DFT results

We ran DFT (r2SCAN) on indium sesquioxide (In₂O₃) [#148] and found that its magnetic moment is 0.00 Bohr magnetons per atom.
When InAlSe₃ [#9] is calculated with DFT (r2SCAN), the magnetic moment is 0.00 Bohr magnetons per atom.